Computed values

GdIrSb (#62)
functional: r2SCAN+rVV10
remark: the magnetic order is undecided
net spin moment: 0.00 μB/atom

(201) Co₂Ni₅ surface (#15)
functional: r²SCAN
E_surf: 2.16 J/m^2